Task: estimate the MACE-MPA-0 (machine-learned potential) result for the B2 OsHf (110) surface (film thickness 11.4 Å).
Answer: surface energy 2.23 J/m2

Q: What does MACE-MPA-0 (machine-learned potential) give for the rutile-type chromium dioxide (100) surface (film thickness 8.8 Å)?
A: The surface energy is 0.87 J/m2.